Computed values

Calculations on the etch step (*Ge)3GeBr + H2O(g) → (*Ge)2GeBr(OH) + *GeH (H2O breaking the Ge-Ge back bond) on Ge(111):H with one H per top Ge (in-plane supercell area: 1.25 nm2) with r²SCAN+rVV10 (remark: this method missed its lab check on barriers) yield an activation energy from the adsorbed state of 2.25 eV, an ETS relative to the separated reactants of 2.04 eV and a backward reaction barrier of 1.19 eV.